DFT results

In4N2PAs (space group P3m1), Va_In (q = 0) center (next to 3 N), 32-atom cell, from the pure elements by GGA-PBEsol -> formation enthalpy 3.92 eV
Sr3Ca4, (101)-oriented slab, about 9 Å thick ({710} on the underlying cubic axes), with La for the outermost Ca by HSE (remark: doubtful: this k-mesh is coarse for a metal) -> WF 2.70 eV
Sc3VRu4(110) (space group P4/mmm), 6.6 Å film by r²SCAN -> WF 4.29 eV
Hf3TaNi2 (space group Fmm2) by GGA-PBEsol -> density of states within about 0.2 eV of the Fermi energy 0.866 states/eV per atom, shear modulus (VRH average) 39.48 GPa, Hill Young's modulus E_H 109.6 GPa, Voigt-Reuss-Hill Poisson ratio ν_VRH 0.388, v_L (polycrystal) 3.947 km s⁻¹, speed of sound (shear waves, polycrystal) 1.687 km s⁻¹
LaAu3In4 (space group P4/mmm), Pd_Au center (5-fold site), 1 in 12 by GGA-PBEsol -> substitution energy E_sub -0.16 eV
V4MoCr3 (space group Pmmm), Va_V (q = 0) center (next to 4 Cr and 4 Mo), 32-atom cell by HSE -> density of states within about 0.4 eV of the Fermi energy 0.715 states/eV per atom
Li2CdSb (space group Fm-3m) by r²SCAN -> cell length a 6.773 angstrom, volumetric mass density 5.304 g cm⁻³, mean nearest-neighbour distance 2.933 angstrom, closest atom–atom distance 2.933 angstrom
double perovskite Ca2ScOsO6(010), 8.4 Å film by GGA-PBEsol (remark: not the ground state) -> magnetic moment 0.29 Bohr magnetons per atom
ZnTe, Sn_Zn center, 1 in 16 by r²SCAN (remark: doubtful) -> substitution energy E_sub 1.93 eV
RuIr2NiAl4 (space group P4mm), Pt_Ir center (14-fold site), 1 in 8 by MS-PBEl (remark: doubtful: it includes the strain energy of another functional's geometry) -> substitution energy E_sub 0.10 eV
Ga3Al2As5 (space group Cm), In_Ga center (site 2 of 2), 1 in 9 by r2SCANh -> computed widest band gap in the vicinity of the Fermi level 1.912 eV, computed electronic gap between occupied and empty levels 1.912 eV [experiment: Al0.40Ga0.60As (alloy, F-43m): band gap = 1.92 eV (film, 296 K, band-edge photoluminescence peak energy, composition by AES)]
LiBa5Nb4O15 (space group R-3m), Ta_Nb center (3-fold site), 1 in 4 by GGA-PBEsol -> substitution energy E_sub -0.54 eV
MgPt5P (space group P4/mmm), Sb_P center, 1 in 4 by r2SCAN+SOC (remark: doubtful: it includes the strain energy of another functional's geometry) -> substitution energy E_sub 1.61 eV
Cd8Se3Te5 (space group Cm), neutral Te vacancy (site 1 of 3), 32-atom cell, from the pure elements by SCAN (remark: doubtful: it includes the strain energy of another functional's geometry) -> formation enthalpy 2.53 eV
K3NiO2(100) (space group P42/mnm), 6.0 Å film by HSE -> electron affinity (EA) 1.57 eV
TaAlN2(11-20) (space group P3m1), 4.7 Å film by HSEsol -> ionization potential 3.49 eV
Au4Hf2ZrSn4 (space group Fmm2), Bi_Sn center (site 1 of 2), 1 in 12 by TM (remark: doubtful: it includes the strain energy of another functional's geometry) -> substitution energy E_sub 1.03 eV
PtNi2Cu3 (space group Cm), (010) surface, 3.9 Å film by r²SCAN (remark: doubtful) -> DOS spin polarization near E_F -32.89 %
Sc3Pd2Zn(110) (space group P4/mmm), 9.3 Å film by GGA-PBEsol -> E_surf 1.39 J m⁻²
SrCaAuN(110) (space group Cmcm), 10.8 Å film by HISS -> computed minimum direct band gap 0.672 eV
Zr5C3Sn2 (space group P-1) by HSE -> density of states within about 0.4 eV of the Fermi energy 0.247 states/eV per atom
Ti4Pt2Si3Ge (space group Amm2) by PET-MAD-S 1.6 (machine-learned potential) -> shear modulus (VRH average) 87.40 GPa, Hill Young's modulus E_H 219.9 GPa, maximum phonon frequency at Γ (simulation cell) 442.9 cm⁻¹, E_mix (ref. Ti2PtSi2 and Ti2PtGe2, both P4/mbm) 1.436 meV per atom, Voigt-Reuss-Hill Poisson ratio ν_VRH 0.258, v_L (polycrystal) 5.731 km s⁻¹
AlGa3Se2S2Te2 (space group P1) by SevenNet-0 (machine-learned potential) -> shear modulus (VRH average) 12.34 GPa, Hill Young's modulus E_H 30.44 GPa, maximum phonon frequency at Γ (simulation cell) 378.2 cm⁻¹, E_mix (ref. Ga2SeSTe and Al2SeSTe, both Cc) -1.800 meV per atom, Voigt-Reuss-Hill Poisson ratio ν_VRH 0.233, v_L (polycrystal) 2.930 km s⁻¹
La5Ir2 (space group C2/c), (001) surface, 10.9 Å film by r²SCAN -> density of states within about 0.2 eV of the Fermi energy 1.082 states/eV per atom